Simulation summary

1. monoclinic NbPtS3Te (space group Pm): BEEF-vdW cell volume per atom 21.8 A^3/atom
2. orthorhombic copper metasilicate (space group Pmma), Al_Si defect, Al doping level: 25%: PBEsol+DMFT (remark: not the ground state) maximum long-time d-shell magnetic moment in the paramagnetic phase 0.626 Bohr magnetons, max. instantaneous d moment 0.907 Bohr magnetons
3. hexagonal U-Pd-Ga compound UPdGa (space group P-62m), Zn_Pd defect (next to 6 Ga and 3 U), Zn doping level: 11.1%: LDA average DOS within approximately ±0.4 eV of the Fermi level 2.018 states/eV per atom, spin polarisation of the electronic states near the Fermi level 66.30 %, total spin moment per cell 19.51 Bohr magnetons, maximum site-projected spin moment 1.921 Bohr magnetons
4. RuPtNi2Al4 (space group P4mm): MS0 average DOS within approximately ±0.4 eV of the Fermi level 0.359 states/eV per atom
5. orthorhombic Ti-Ir compound TiIr2 (space group Cmmm), (100) face, t_film = 3.8 Å: LDA E_vac − EF 4.37 eV
6. Cr2Rh5 (space group C2/c), (001) surface, 6.7 Å film: r²SCAN (remark: doubtful) average nearest-neighbor distance 2.545 Å, slab thickness between the outermost nuclei 6.133 Å, min. internuclear distance 2.503 Å
7. monoclinic tin lead selenide Sn5Pb3Se8 (space group Cm): r2SCAN-L (remark: doubtful: it includes the strain energy of another functional's geometry) ΔE_mix vs. Pnma SnSe and Pnma PbSe 8.590 meV/atom
8. cubic platinum gallium germanide PtGaGe (space group F-43m), neutral Ge_Pt defect, 24-atom host supercell: r²SCAN mean radial displacement of the defect's first coordination shell (positive outward) 0.106 Å, largest displacement of a host atom 0.132 Å
9. copper molybdenum bromide Cu2MoBr6, 2D slab: GGA-PBEsol lattice parameter along the a axis 6.543 Å, z_max − z_min of the atomic positions 2.998 Å
10. orthorhombic titanium tantalum silicide Ti5Ta5Si6 (space group Amm2), neutral Va_Ta defect (next to 5 Si, 6 Ta and 4 Ti), supercell size: 32 atoms, reference: pure elements: r²SCAN defect formation enthalpy ΔHf 3.24 eV
11. tetragonal hafnium telluride Hf3Te2 (space group I4/mmm), Mo_Hf defect (13-fold site), 1 out of 15: r2SCAN+D3(BJ) average DOS within approximately ±0.4 eV of the Fermi level 0.469 states/eV per atom
12. orthorhombic Ba2Ti2Fe2As4O (space group Fmmm), P_As defect (next to 4 Ti), 1 out of 12: r2SCAN+SOC average DOS within approximately ±0.4 eV of the Fermi level 0.613 states/eV per atom
13. GaAlB2P4 (space group Cm), (010) surface, 3.5 Å film: BEEF-vdW computed min. direct gap 1.724 eV
14. hexagonal manganese iridium nitride Mn2IrN (space group P-6m2), (11-20) face, t_film = 11.9 Å: r²SCAN (remark: doubtful: the cells may be in different spin or electronic states, so their differences needn't come from the stated change) magnetization M 0.99 μ_B/atom
15. Cs2ThI6 (space group P-3m1), Cl substituting for I, 1 in 18: r2SCAN+rVV10+SOC (remark: doubtful: it includes the strain energy of another functional's geometry) energy of substitution -0.87 eV
16. monoclinic Cd3SSe2 (space group Cc): r²SCAN computed band-gap energy 1.18 eV